Formula; Space group; Method; Result
SiOF2; Cmcm; r2SCAN+rVV10; "D_calc 2.66 g cm⁻³; E_coh per atom 5.65 eV/atom"
InCu2Ba; R-3m; PBEsol; formation enthalpy -0.1 eV/atom